r2SCAN+rVV10//rev-vdW-DF2 run on dissociation of adsorbed AlH into adsorbed Al and adsorbed H on Al/Sc-terminated Al3Sc(111) (remark: this method puts whole depositions too far uphill) finished: reaction energy with each species adsorbed separately = -0.28 eV
rev-vdW-DF2 run on Ru(CO)3* → Ru(CO)2* + CO* step on ruthenium/silicon-terminated CsCl-type RuSi(110) (remark: this method puts whole depositions too far uphill) finished: reaction energy with each species adsorbed separately = -0.20 eV
r2SCAN+rVV10//rev-vdW-DF2 run on SiHF2* → SiF2* + H* on the Si-terminated NiSi2(111) surface (remark: not checked against measurements) finished: reaction energy with each species adsorbed separately = 0.22 eV
RPBE//rev-vdW-DF2 run on reaction (Cp)* → CHCHCHCHCH* on Al-terminated θ-CuAl2(001) (remark: not checked against measurements) finished: reaction energy with each species adsorbed separately = 0.31 eV
r2SCAN+rVV10//rev-vdW-DF2 run on reaction Ti(CH3CH(CH3)O)3(NH)* → Ti(CH3CH(CH3)OH)(CH3CH(CH3)O)2N* on N/Ti-terminated TiN(100) (remark: this method puts whole depositions too far uphill) finished: reaction energy with each species adsorbed separately = 1.61 eV
r2SCAN+rVV10 run on amorphous Al2O3 with 7.2 OH per nm², reaction O-H* + MoO2Br2 → O-MoO2Br* + HBr, 1.11 nm² cell (remark: not checked against measurements; one patch of a glass that a learned potential made; other bonds change too; the slab has a lower form) finished: reaction energy to the adsorbed products, relative to the separated reactants = -1.47 eV, overall reaction energy, separated reactants to separated products = -0.97 eV, desorption energy of the gaseous by-product = 0.51 eV
RPBE//r2SCAN+rVV10 run on α-cristobalite SiO2(101) with 4.9 single Si-OH groups per nm², reaction O-Sn(NMe2)3* + H → O-Sn(NMe2)2* + HNMe2 (ligand's removal by a hydrogen atom; following O-H* + Sn(NMe2)4 → O-Sn(NMe2)3* + HNMe2; the grafted Sn is bonded to one O of the surface), 1.63 nm² simulation cell (remark: not checked against measurements) finished: reaction energy ΔE, separated reactants → separated products = -2.49 eV, reaction energy ΔE, separated reactants → separated products, at the most favorable site found = -2.72 eV, energy change from separated reactants to products still adsorbed on the surface = -2.49 eV, desorption energy of the gaseous product = 0.00 eV
optB88-vdW//rev-vdW-DF2 run on reaction Rh(cyclo[CH2CHCHCHCHCH])(EtCp)* → Rh(EtCp)* + cyclo[CH2CHCHCHCHCH]* on Rh(111) (remark: this method puts whole depositions too far uphill) finished: reaction energy with each species adsorbed separately = -0.54 eV